With DFT (PBE), we obtain for a thin (001)-oriented layer of zirconium(IV) oxide (about 8 Å thick, with germanium in place of the outermost zirconium) a VBM depth below vacuum of 7.00 eV.

Calculations on CsCl-type caesium bromide(110) surface (12.0 Å thick layer) with DFT (PBEsol) yield a VBM depth below vacuum of 5.24 eV. In the lab, CsBr (Pm-3m) shows an ionisation energy of 7.29 eV (photoelectric threshold).

With DFT (PBEsol), we obtain for the (100) surface of Ga2AlPAs2 (space group I-4m2) (7.9 Å film) a VBM depth below vacuum of 5.20 eV.

With DFT-LDA, we obtain for a 2D sheet of silver tetrachloroaluminate (space group C2/m) (3L) a VBM depth below vacuum of 6.61 eV.

With PBE0@PBE, we obtain for aluminum orthotantalate(001) surface (space group C2/m) (6.2 Å thick layer) a VBM depth below vacuum of 8.51 eV.

With DFT-LDA, we obtain for the (112̄0) surface of cadmium mercury zinc sulfide Cd₂HgZn₂S₅ (space group R3m) (4.0 Å thick layer) a VBM depth below vacuum of 6.09 eV.

With r2SCAN+D3(BJ), we obtain for a 2D sheet of cadmium tin oxide CdSn₅O₆ (space group Pmm2) (2L) (remark: doubtful) a VBM depth below vacuum of 3.68 eV.

With r2SCAN meta-GGA, we obtain for tetragonal hafnium(IV) oxide(100) surface (10.8 Å thick layer) a VBM depth below vacuum of 6.07 eV.